Simulation summary

Crystal; Case; Theory; Remark; Result
clean TiN(100); "reaction Mo(CO)6 → Mo(CO)5* + CO* at a full inhibitor layer of pivalic acid (bound by tBuCOOH → C5H9O2* + ½ H2; 3.9 per nm²), 1.78 nm² supercell"; optB88-vdW//r²SCAN+rVV10; "not checked against measurements; from a constrained structure, not a true saddle; its electronic state is in doubt; the reference layer relaxed to a lower form"; activation barrier (from the adsorbed state) 6.00 eV
a-HfO2 surface covered with fluorine at 6.7 atoms/nm²; "reaction [C4H9S]* + Ru(tmm)(CO)3 → [C4H9S]Ru(tmm)(CO)2* + CO (Ru(tmm)(CO)3 = tricarbonyl(trimethylenemethane)ruthenium) at a full inhibitor layer of butanethiol (bound by BuSH + F* → C4H9S* + HF; 4.2 per nm²), less one molecule per cell,, cell footprint 1.19 nm², gas pressure set to 10 Pa"; transition-state theory on rev-vdW-DF2//r²SCAN+rVV10; "not checked against measurements; an unconfirmed saddle; one patch of a glass that a learned potential made; the separated products may be too high; the slab has a lower form; with estimated vibrations"; "log10 of the net rate per site in s⁻¹, ignoring competing reactions (150 °C) -17.5; log10 of the net rate per site in s⁻¹, ignoring competing reactions (250 °C) -14.3; log10 of the net rate per site in s⁻¹, ignoring competing reactions (350 °C) -12.2"
Ru(0001) precovered with one monolayer of H in threefold fcc hollows; tetrakis(ethylmethylamido)hafnium adsorbed, cell footprint 1.01 nm², gas pressure set to 10 Pa; transition-state theory on r²SCAN+rVV10; "not checked against measurements; another reaction may be faster; crowded by its periodic images"; log10 of the equilibrium fractional coverage by the intact molecule, ignoring reactions (250 °C) -4.1
model Ru native oxide: disordered RuO2 overlayer on Ru(0001), 3.8 OH per nm²; reaction Mo(NtBu)2(NMe2)2 → Mo(NtBu)2(NMe2)* + NMe2* (Mo(NtBu)2(NMe2)2 = bis(tert-butylimido)bis(dimethylamido)molybdenum), 1.57 nm² supercell; r²SCAN+rVV10; "this method missed its lab check on barriers; one patch of a glass that a learned potential made"; transition-state energy (relative to the separated reactants) -1.71 eV